Calculated properties

| Formula | Symmetry | Case | Method | Remark | Result |
|---|---|---|---|---|---|
| trigonal CaScCu2Ga2 | P-3m1 | (11-20) slab, film 4.3 angstroms in thickness | vdW-DF | - | density of electronic states g(E) within roughly 0.2 eV on either side of the Fermi level 0.618 states/eV per atom |
| orthorhombic UTcC2 | Pnma | (001) slab, film 5.5 angstroms in thickness | PBEsol+SOC | - | density of electronic states g(E) within roughly 0.2 eV on either side of the Fermi level 1.567 states/eV per atom |
| VFeGa | - | (110) film, about 10 Å thick, with aluminum in place of the outermost gallium | r²SCAN | doubtful | density of electronic states g(E) within roughly 0.2 eV on either side of the Fermi level 0.689 states/eV per atom; spin polarisation of the electronic states near the Fermi level 7.37 %; largest on-site spin moment 2.250 μB |
| trigonal BaMgAu2Zn2 | P-3m1 | (10-10) slab, film 15.6 angstroms in thickness | PBEsol | - | density of electronic states g(E) within roughly 0.2 eV on either side of the Fermi level 0.463 states/eV per atom |
| trigonal RhCo | P-3m1 | (11-20) slab, film 7.8 angstroms in thickness | HISS | - | density of electronic states g(E) within roughly 0.2 eV on either side of the Fermi level 0.236 states/eV per atom; spin polarisation of the electronic states near the Fermi level -5.10 %; largest on-site spin moment 2.289 μB |
| hexagonal ordered Mg2PtIn0.5Al0.5 | P-6m2 | (11-20) slab, film 9.0 angstroms in thickness | HSE06 | - | density of electronic states g(E) within roughly 0.2 eV on either side of the Fermi level 0.355 states/eV per atom |
| tetragonal Rh2PtIn | I4/mmm | - | HSE06 | - | density of electronic states g(E) within roughly 0.2 eV on either side of the Fermi level 0.959 states/eV per atom; mean Fermi velocity ⟨vF⟩ 2.893 10⁵ m/s |
| Ti2InN MAX phase | - | (10-10) slab, film 10.6 angstroms in thickness | LDA | - | density of electronic states g(E) within roughly 0.2 eV on either side of the Fermi level 0.921 states/eV per atom |